DFT results

TPSS predicts that trigonal Cs3SbAsBr9 in P3m1 has a ΔEf of -1.24 eV per atom.

PBE predicts that AgCu2Al in Cmmm has a length of lattice vector a of 5.722 Å, a cell length b of 6.621 Å, a lattice parameter c of 2.998 Å, a density ρ of 7.658 g/cm3 and an average nearest-neighbour interatomic distance of 2.652 Å.

PBEsol gives monoclinic Ti3SiO8 in P2/m (under biaxial strain of -3.6% in the (001) plane) a length of lattice vector a of 4.330 Å, a cell length b of 2.769 Å, a lattice parameter c of 9.411 Å, a density ρ of 4.410 g/cm3, an average nearest-neighbour interatomic distance of 1.851 Å and a shortest Ti–neighbor distance in the first coordination shell of 1.884 Å.

r2SCAN gives KCuH2O2 in C2 (at 5 GPa) a me* of 0.76 m_e.